Computed values

When Bi2Sb2SeSTe4 (Cm) is calculated with PET-OMAD-S (machine-learned potential), the shear modulus (Hill average) is 15.59 GPa, the Young's modulus (Hill average) is 39.27 GPa, the highest zone-centre vibration of the computed cell is 223.2 cm⁻¹, the energy of mixing from BiSbSeTe2 and BiSbSTe2 in the Cm structure is -0.992 meV/atom, the Poisson's ratio (Hill average) is 0.259 and the longitudinal speed of sound in a polycrystal is 2.624 km/s.
We ran SevenNet-0 (machine-learned potential) on PdNiGeSi (Pmm2) and found that its shear modulus (Hill average) is 18.71 GPa, its Young's modulus (Hill average) is 53.88 GPa, its elastic constant C11 is 150.5 GPa, its elastic constant C12 is 144.8 GPa, its elastic constant C13 is 121.6 GPa and its elastic constant C33 is 311.7 GPa.
When ScGaN2 (Pmn21) is calculated with PET-OMat-S (machine-learned potential), the shear modulus (Hill average) is 59.21 GPa and the Young's modulus (Hill average) is 156.1 GPa.
When cubic calcium titanium trioxide (Pm-3m) is calculated with rigid-ion Morse (force field), the shear modulus (Hill average) is 105.1 GPa, the Young's modulus (Hill average) is 263.4 GPa, the elastic constant C11 is 290.4 GPa, the elastic constant C12 is 121.8 GPa, the elastic constant C44 is 121.7 GPa and the Poisson's ratio (Hill average) is 0.253. Experimentally, CaTiO3 (perovskite, Pnma) has a shear modulus of 104 GPa (isotropic aggregate value) and a Poisson's ratio of 0.25.
We ran PBEsol on W2MoSi6 (Fmmm) and found that its shear modulus (Hill average) is 198.4 GPa and its Young's modulus (Hill average) is 462.8 GPa.
We ran PET-MAD-S 1.6 (machine-learned potential) on Sb4SeTe5 (C2/m) and found that its shear modulus (Hill average) is 14.56 GPa, its Young's modulus (Hill average) is 36.02 GPa, its Poisson's ratio (Hill average) is 0.237, its longitudinal speed of sound in a polycrystal is 2.647 km/s, its transverse speed of sound in a polycrystal is 1.555 km/s and its elastic Debye temperature is 159.7 K.
When cubic SrSnO3 (Pm-3m) is calculated with rigid-ion Morse (force field), the shear modulus (Hill average) is 92.96 GPa, the Young's modulus (Hill average) is 232.5 GPa, the elastic constant C11 is 288.3 GPa, the elastic constant C12 is 88.63 GPa, the elastic constant C44 is 88.63 GPa and the Poisson's ratio (Hill average) is 0.250.
When TiPtSi2 (Pmn21) is calculated with MACE-MPA-0 (machine-learned potential), the shear modulus (Hill average) is 24.56 GPa and the Young's modulus (Hill average) is 69.79 GPa.